Simulation summary

r²SCAN predicts that Ca2YSi4 (calcium yttrium silicide) [P-4m2] has a formation enthalpy of -0.58 eV atom⁻¹.

r²SCAN predicts that Zr9Ni11 intermetallic [I4] (without spin polarization) has a formation enthalpy of -0.41 eV atom⁻¹.